orthorhombic Zr2Zn3Al3 [Pmmm, No. 47] (biaxially strained by +0.75% in the (100) plane) was studied in LDA, where its theoretical electronic band gap equals 0.0 eV.